First-principles data

## Hg2Cd (I4/mmm, tetragonal), r2SCAN structure
LAK + Boltzmann transport with a constant mean free path results
remark: not checked against measurements; the lattice has imaginary phonons at 295 K in one or more functionals
transverse orbital magnetoresistance Δρ/ρ at Bλ = 100 T nm (averaged over three axes): 1.9 %
transverse orbital magnetoresistance Δρ/ρ at Bλ = 1000 T nm (averaged over three axes): 41 %
three-axis-averaged longitudinal orbital magnetoresistance at Bλ = 100 T·nm: 1.4 %
three-axis-averaged longitudinal orbital magnetoresistance at Bλ = 1000 T·nm: 24 %

## CaAuSn (Imm2), r2SCAN structure, axes a < b < c
r2SCAN + Boltzmann transport with a constant mean free path results
remark: not checked against measurements
transverse orbital magnetoresistance Δρ/ρ at Bλ = 100 T nm (averaged over three axes): 1.1 %
transverse orbital magnetoresistance Δρ/ρ at Bλ = 1000 T nm (averaged over three axes): 33 %
three-axis-averaged longitudinal orbital magnetoresistance at Bλ = 100 T·nm: 0.32 %
three-axis-averaged longitudinal orbital magnetoresistance at Bλ = 1000 T·nm: 6.0 %

## Mg2Ir5BeB2 (P4/mbm, tetragonal), r2SCAN structure
PBEsol + Boltzmann transport with a constant mean free path results
remark: not checked against measurements
transverse orbital magnetoresistance Δρ/ρ at Bλ = 100 T nm (averaged over three axes): 5.2 %
transverse orbital magnetoresistance Δρ/ρ at Bλ = 1000 T nm (averaged over three axes): 100 %
three-axis-averaged longitudinal orbital magnetoresistance at Bλ = 100 T·nm: 4.3 %
three-axis-averaged longitudinal orbital magnetoresistance at Bλ = 1000 T·nm: 60 %

## Zr3Cu2Zn (Fd-3m, cubic), r2SCAN structure
HSE06 + Boltzmann transport with a constant mean free path results
remark: not checked against measurements
transverse orbital magnetoresistance Δρ/ρ at Bλ = 100 T nm (averaged over three axes): 5.5 %
transverse orbital magnetoresistance Δρ/ρ at Bλ = 1000 T nm (averaged over three axes): 100 %
three-axis-averaged longitudinal orbital magnetoresistance at Bλ = 100 T·nm: 2.8 %
three-axis-averaged longitudinal orbital magnetoresistance at Bλ = 1000 T·nm: 26 %

## SrSn (Cmcm, orthorhombic), r2SCAN structure, axes c < a < b
HSE06 + Boltzmann transport with a constant mean free path results
remark: not checked against measurements
transverse orbital magnetoresistance Δρ/ρ at Bλ = 100 T nm (averaged over three axes): 1.0 %
transverse orbital magnetoresistance Δρ/ρ at Bλ = 1000 T nm (averaged over three axes): 41 %
three-axis-averaged longitudinal orbital magnetoresistance at Bλ = 100 T·nm: 0.37 %
three-axis-averaged longitudinal orbital magnetoresistance at Bλ = 1000 T·nm: 7.7 %

## CsCl-type CaHg (Pm-3m, cubic), r2SCAN structure
r2SCAN + Boltzmann transport with a constant mean free path results
remark: not checked against measurements
transverse orbital magnetoresistance Δρ/ρ at Bλ = 100 T nm (averaged over three axes): 1.5 %
transverse orbital magnetoresistance Δρ/ρ at Bλ = 1000 T nm (averaged over three axes): 29 %
three-axis-averaged longitudinal orbital magnetoresistance at Bλ = 100 T·nm: 0.28 %
three-axis-averaged longitudinal orbital magnetoresistance at Bλ = 1000 T·nm: 4.3 %

## Pt3Al (Pm-3m, cubic), r2SCAN structure
LAK + Boltzmann transport with a constant mean free path results
remark: not checked against measurements; the lattice has imaginary phonons at 295 K in one or more functionals
transverse orbital magnetoresistance Δρ/ρ at Bλ = 100 T nm (averaged over three axes): 0.69 %
transverse orbital magnetoresistance Δρ/ρ at Bλ = 1000 T nm (averaged over three axes): 31 %
three-axis-averaged longitudinal orbital magnetoresistance at Bλ = 100 T·nm: 0.51 %
three-axis-averaged longitudinal orbital magnetoresistance at Bλ = 1000 T·nm: 23 %

## Mo5Ge3C (P63/mcm, hexagonal), r2SCAN structure
PBEsol + Boltzmann transport with a constant mean free path results
remark: not checked against measurements
transverse orbital magnetoresistance Δρ/ρ at Bλ = 100 T nm (averaged over three axes): 2.3 %
transverse orbital magnetoresistance Δρ/ρ at Bλ = 1000 T nm (averaged over three axes): 60 %
three-axis-averaged longitudinal orbital magnetoresistance at Bλ = 100 T·nm: 1.1 %
three-axis-averaged longitudinal orbital magnetoresistance at Bλ = 1000 T·nm: 19 %

## Pd5TlAs (P4/mmm), r2SCAN structure
PBEsol + Boltzmann transport with a constant mean free path results
remark: not checked against measurements
transverse orbital magnetoresistance Δρ/ρ at Bλ = 100 T nm (averaged over three axes): 1.5 %
transverse orbital magnetoresistance Δρ/ρ at Bλ = 1000 T nm (averaged over three axes): 45 %
three-axis-averaged longitudinal orbital magnetoresistance at Bλ = 100 T·nm: 0.34 %
three-axis-averaged longitudinal orbital magnetoresistance at Bλ = 1000 T·nm: 10 %

## Nb2Te3 (C2/m, monoclinic), r2SCAN structure, axes b < c < a
r2SCAN with spin–orbit coupling + Boltzmann transport with a constant mean free path results
remark: not checked against measurements; without dispersion, so weakly bound layers or chains may lie too far apart
transverse orbital magnetoresistance Δρ/ρ at Bλ = 100 T nm (averaged over three axes): 3.2 %
transverse orbital magnetoresistance Δρ/ρ at Bλ = 1000 T nm (averaged over three axes): 94 %
three-axis-averaged longitudinal orbital magnetoresistance at Bλ = 100 T·nm: 1.7 %
three-axis-averaged longitudinal orbital magnetoresistance at Bλ = 1000 T·nm: 33 %

## β-LuAlB4, r2SCAN structure, axes c < a < b
PBEsol + Boltzmann transport with a constant mean free path results
remark: not checked against measurements
transverse orbital magnetoresistance Δρ/ρ at Bλ = 100 T nm (averaged over three axes): 3.6 %
transverse orbital magnetoresistance Δρ/ρ at Bλ = 1000 T nm (averaged over three axes): 62 %
three-axis-averaged longitudinal orbital magnetoresistance at Bλ = 100 T·nm: 2.0 %
three-axis-averaged longitudinal orbital magnetoresistance at Bλ = 1000 T·nm: 26 %

## Y4RuCd (F-43m), r2SCAN structure
r2SCAN with spin–orbit coupling + Boltzmann transport with a constant mean free path results
remark: not checked against measurements
transverse orbital magnetoresistance Δρ/ρ at Bλ = 100 T nm (averaged over three axes): 7.3 %
transverse orbital magnetoresistance Δρ/ρ at Bλ = 1000 T nm (averaged over three axes): 170 %
three-axis-averaged longitudinal orbital magnetoresistance at Bλ = 100 T·nm: 3.4 %
three-axis-averaged longitudinal orbital magnetoresistance at Bλ = 1000 T·nm: 31 %

## SrPtAs (P63/mmc, hexagonal), r2SCAN structure
PBEsol + Boltzmann transport with a constant mean free path results
remark: not checked against measurements
transverse orbital magnetoresistance Δρ/ρ at Bλ = 100 T nm (averaged over three axes): 0.34 %
transverse orbital magnetoresistance Δρ/ρ at Bλ = 1000 T nm (averaged over three axes): 13 %
three-axis-averaged longitudinal orbital magnetoresistance at Bλ = 100 T·nm: 0.12 %
three-axis-averaged longitudinal orbital magnetoresistance at Bλ = 1000 T·nm: 2.7 %

## SrPb3 (Pm-3m, cubic), r2SCAN structure
r2SCAN + Boltzmann transport with a constant mean free path results
remark: not checked against measurements; the lattice has imaginary phonons at 295 K in one or more functionals
transverse orbital magnetoresistance Δρ/ρ at Bλ = 100 T nm (averaged over three axes): 7.5 %
transverse orbital magnetoresistance Δρ/ρ at Bλ = 1000 T nm (averaged over three axes): 150 %
three-axis-averaged longitudinal orbital magnetoresistance at Bλ = 100 T·nm: 2.6 %
three-axis-averaged longitudinal orbital magnetoresistance at Bλ = 1000 T·nm: 21 %

## Ta3Sb (Pm-3n), r2SCAN structure
HSE06 + Boltzmann transport with a constant mean free path results
remark: not checked against measurements
transverse orbital magnetoresistance Δρ/ρ at Bλ = 100 T nm (averaged over three axes): 5.0 %
transverse orbital magnetoresistance Δρ/ρ at Bλ = 1000 T nm (averaged over three axes): 110 %
three-axis-averaged longitudinal orbital magnetoresistance at Bλ = 100 T·nm: 1.6 %
three-axis-averaged longitudinal orbital magnetoresistance at Bλ = 1000 T·nm: 18 %

## ZrNiSi (Pnma), r2SCAN structure, axes b < a < c
HSE06 + Boltzmann transport with a constant mean free path results
remark: not checked against measurements
transverse orbital magnetoresistance Δρ/ρ at Bλ = 100 T nm (averaged over three axes): 3.6 %
transverse orbital magnetoresistance Δρ/ρ at Bλ = 1000 T nm (averaged over three axes): 140 %
three-axis-averaged longitudinal orbital magnetoresistance at Bλ = 100 T·nm: 1.2 %
three-axis-averaged longitudinal orbital magnetoresistance at Bλ = 1000 T·nm: 14 %

## SrAu2Ga2 (P4/nmm, tetragonal), r2SCAN structure
r2SCAN + Boltzmann transport with a constant mean free path results
remark: not checked against measurements
transverse orbital magnetoresistance Δρ/ρ at Bλ = 100 T nm (averaged over three axes): 2.6 %
transverse orbital magnetoresistance Δρ/ρ at Bλ = 1000 T nm (averaged over three axes): 77 %
three-axis-averaged longitudinal orbital magnetoresistance at Bλ = 100 T·nm: 1.0 %
three-axis-averaged longitudinal orbital magnetoresistance at Bλ = 1000 T·nm: 15 %

## LaOs2Si2 (I4/mmm, tetragonal), r2SCAN structure
HSE06 + Boltzmann transport with a constant mean free path results
remark: not checked against measurements
transverse orbital magnetoresistance Δρ/ρ at Bλ = 100 T nm (averaged over three axes): 0.56 %
transverse orbital magnetoresistance Δρ/ρ at Bλ = 1000 T nm (averaged over three axes): 19 %
three-axis-averaged longitudinal orbital magnetoresistance at Bλ = 100 T·nm: 0.15 %
three-axis-averaged longitudinal orbital magnetoresistance at Bλ = 1000 T·nm: 3.3 %

## YPdGe (Imm2, orthorhombic), r2SCAN structure, axes a < c < b
PBEsol + Boltzmann transport with a constant mean free path results
remark: not checked against measurements
transverse orbital magnetoresistance Δρ/ρ at Bλ = 100 T nm (averaged over three axes): 3.8 %
transverse orbital magnetoresistance Δρ/ρ at Bλ = 1000 T nm (averaged over three axes): 96 %
three-axis-averaged longitudinal orbital magnetoresistance at Bλ = 100 T·nm: 1.4 %
three-axis-averaged longitudinal orbital magnetoresistance at Bλ = 1000 T·nm: 22 %

## BaNi2Ge2 (I4/mmm), r2SCAN structure
HSE06 + Boltzmann transport with a constant mean free path results
remark: not checked against measurements
transverse orbital magnetoresistance Δρ/ρ at Bλ = 100 T nm (averaged over three axes): 0.92 %
transverse orbital magnetoresistance Δρ/ρ at Bλ = 1000 T nm (averaged over three axes): 25 %
three-axis-averaged longitudinal orbital magnetoresistance at Bλ = 100 T·nm: 0.28 %
three-axis-averaged longitudinal orbital magnetoresistance at Bλ = 1000 T·nm: 4.8 %

## HfNiGa (P-62m), r2SCAN structure
HSE06 + Boltzmann transport with a constant mean free path results
remark: not checked against measurements
transverse orbital magnetoresistance Δρ/ρ at Bλ = 100 T nm (averaged over three axes): 0.61 %
transverse orbital magnetoresistance Δρ/ρ at Bλ = 1000 T nm (averaged over three axes): 39 %
three-axis-averaged longitudinal orbital magnetoresistance at Bλ = 100 T·nm: 0.38 %
three-axis-averaged longitudinal orbital magnetoresistance at Bλ = 1000 T·nm: 22 %

## La3Ge3Cl2 (C2/m, monoclinic), r2SCAN structure, axes b < c < a
r2SCAN + Boltzmann transport with a constant mean free path results
remark: not checked against measurements; without dispersion, so weakly bound layers or chains may lie too far apart
transverse orbital magnetoresistance Δρ/ρ at Bλ = 100 T nm (averaged over three axes): 2.6 %
transverse orbital magnetoresistance Δρ/ρ at Bλ = 1000 T nm (averaged over three axes): 57 %
three-axis-averaged longitudinal orbital magnetoresistance at Bλ = 100 T·nm: 1.4 %
three-axis-averaged longitudinal orbital magnetoresistance at Bλ = 1000 T·nm: 20 %

## Cu2As (P4/nmm, tetragonal), r2SCAN structure
PBEsol + Boltzmann transport with a constant mean free path results
remark: not checked against measurements
transverse orbital magnetoresistance Δρ/ρ at Bλ = 100 T nm (averaged over three axes): 1.0 %
transverse orbital magnetoresistance Δρ/ρ at Bλ = 1000 T nm (averaged over three axes): 31 %
three-axis-averaged longitudinal orbital magnetoresistance at Bλ = 100 T·nm: 0.52 %
three-axis-averaged longitudinal orbital magnetoresistance at Bλ = 1000 T·nm: 14 %

## perovskite LaPdO3, r2SCAN structure, axes c < a < b
r2SCAN + Boltzmann transport with a constant mean free path results
remark: not checked against measurements
transverse orbital magnetoresistance Δρ/ρ at Bλ = 100 T nm (averaged over three axes): 1.5 %
transverse orbital magnetoresistance Δρ/ρ at Bλ = 1000 T nm (averaged over three axes): 37 %
three-axis-averaged longitudinal orbital magnetoresistance at Bλ = 100 T·nm: 1.1 %
three-axis-averaged longitudinal orbital magnetoresistance at Bλ = 1000 T·nm: 18 %

## Nb3Si (I-4, tetragonal), r2SCAN structure
PBEsol + Boltzmann transport with a constant mean free path results
remark: not checked against measurements
transverse orbital magnetoresistance Δρ/ρ at Bλ = 100 T nm (averaged over three axes): 4.0 %
transverse orbital magnetoresistance Δρ/ρ at Bλ = 1000 T nm (averaged over three axes): 84 %
three-axis-averaged longitudinal orbital magnetoresistance at Bλ = 100 T·nm: 1.6 %
three-axis-averaged longitudinal orbital magnetoresistance at Bλ = 1000 T·nm: 26 %

## Ti4P3 (I-43d, cubic), r2SCAN structure
PBEsol + Boltzmann transport with a constant mean free path results
remark: not checked against measurements
transverse orbital magnetoresistance Δρ/ρ at Bλ = 100 T nm (averaged over three axes): 1.8 %
transverse orbital magnetoresistance Δρ/ρ at Bλ = 1000 T nm (averaged over three axes): 38 %
three-axis-averaged longitudinal orbital magnetoresistance at Bλ = 100 T·nm: 1.1 %
three-axis-averaged longitudinal orbital magnetoresistance at Bλ = 1000 T·nm: 23 %

## CrB-type HfPt, r2SCAN structure, axes a < c < b
r2SCAN + Boltzmann transport with a constant mean free path results
remark: not checked against measurements; the lattice has imaginary phonons at 295 K in one or more functionals
transverse orbital magnetoresistance Δρ/ρ at Bλ = 100 T nm (averaged over three axes): 1.4 %
transverse orbital magnetoresistance Δρ/ρ at Bλ = 1000 T nm (averaged over three axes): 38 %
three-axis-averaged longitudinal orbital magnetoresistance at Bλ = 100 T·nm: 0.67 %
three-axis-averaged longitudinal orbital magnetoresistance at Bλ = 1000 T·nm: 14 %

## ZrCuGa (P63/mmc, hexagonal), r2SCAN structure
LAK + Boltzmann transport with a constant mean free path results
remark: not checked against measurements; the lattice has imaginary phonons at 295 K in one or more functionals
transverse orbital magnetoresistance Δρ/ρ at Bλ = 100 T nm (averaged over three axes): 1.8 %
transverse orbital magnetoresistance Δρ/ρ at Bλ = 1000 T nm (averaged over three axes): 37 %
three-axis-averaged longitudinal orbital magnetoresistance at Bλ = 100 T·nm: 1.1 %
three-axis-averaged longitudinal orbital magnetoresistance at Bλ = 1000 T·nm: 18 %

## Cr3Si-type Nb3Sb, r2SCAN structure
r2SCAN with spin–orbit coupling + Boltzmann transport with a constant mean free path results
remark: not checked against measurements
transverse orbital magnetoresistance Δρ/ρ at Bλ = 100 T nm (averaged over three axes): 4.8 %
transverse orbital magnetoresistance Δρ/ρ at Bλ = 1000 T nm (averaged over three axes): 100 %
three-axis-averaged longitudinal orbital magnetoresistance at Bλ = 100 T·nm: 1.4 %
three-axis-averaged longitudinal orbital magnetoresistance at Bλ = 1000 T·nm: 15 %

## hexagonal YPdAl (P-62m), r2SCAN structure
HSE06 + Boltzmann transport with a constant mean free path results
remark: not checked against measurements
transverse orbital magnetoresistance Δρ/ρ at Bλ = 100 T nm (averaged over three axes): 2.7 %
transverse orbital magnetoresistance Δρ/ρ at Bλ = 1000 T nm (averaged over three axes): 59 %
three-axis-averaged longitudinal orbital magnetoresistance at Bλ = 100 T·nm: 1.4 %
three-axis-averaged longitudinal orbital magnetoresistance at Bλ = 1000 T·nm: 25 %

## Li5Sn2 (R-3m), r2SCAN structure
r2SCAN + Boltzmann transport with a constant mean free path results
remark: not checked against measurements
transverse orbital magnetoresistance Δρ/ρ at Bλ = 100 T nm (averaged over three axes): 0.57 %
transverse orbital magnetoresistance Δρ/ρ at Bλ = 1000 T nm (averaged over three axes): 20 %
three-axis-averaged longitudinal orbital magnetoresistance at Bλ = 100 T·nm: 0.34 %
three-axis-averaged longitudinal orbital magnetoresistance at Bλ = 1000 T·nm: 15 %

## Ru2P (diruthenium phosphide) (Pnma, orthorhombic), r2SCAN structure, axes b < a < c
PBEsol + Boltzmann transport with a constant mean free path results
remark: not checked against measurements
transverse orbital magnetoresistance Δρ/ρ at Bλ = 100 T nm (averaged over three axes): 2.7 %
transverse orbital magnetoresistance Δρ/ρ at Bλ = 1000 T nm (averaged over three axes): 62 %
three-axis-averaged longitudinal orbital magnetoresistance at Bλ = 100 T·nm: 1.2 %
three-axis-averaged longitudinal orbital magnetoresistance at Bλ = 1000 T·nm: 20 %